First-principles data

According to r²SCAN, a neutral Cu interstitial in VF3 (space group Pm-3m) (32-atom cell) has a density of states within about 0.4 eV of the Fermi level of 0.585 states/eV per atom, a spin polarisation near the Fermi level of 98.71 %, a net spin moment of the cell of 17 μB and a largest spin moment on one atom of 1.740 μB. At the B3PW91 level, Mg2Ac2Ge2IBr (space group P2/m) (remark: doubtful: it includes the strain energy of another functional's geometry) shows an energy of mixing from MgAcGeBr and MgAcGeI in the R-3m structure of -0.018 meV/atom. According to MACE-MPA-0 (machine-learned potential), rhombohedral Sn2Mg2Ca2Ba (space group R-3m) has a volume of 31.5 Å³ per atom. At the PBEsol+D3(BJ) level, tetragonal InAg2BSe4 (space group I-4) (remark: doubtful: it includes the strain energy of another functional's geometry) shows a formation energy of -0.13 eV per atom.